Calculated properties

Calculations on SrNi2IrGa4 [R-3m] with r²SCAN yield a highest Ir NQR frequency of 36.6 MHz.